First-principles data

orthorhombic caesium lead bromide / r2SCAN+D4 / elastic constant C33: 20.1 GPa / elastic constant C44: 6.1 GPa / elastic constant C66: 7.2 GPa
akimotoite (magnesium metasilicate) (R$\bar{3}$) / HSEsol / bulk modulus: 220 GPa [lab value: bulk modulus 212 GPa (ilmenite structure, 298 K, adiabatic)]